First-principles data

| Compound | Symmetry | Functional | Remark | E_mix (ref. ScN and GaN, both F-43m) [meV per atom] |
|---|---|---|---|---|
| ordered Sc0.25Ga0.75N | P-43m, #215 | LDA (VWN) | doubtful: it includes the strain energy of another functional's geometry | 67.00 |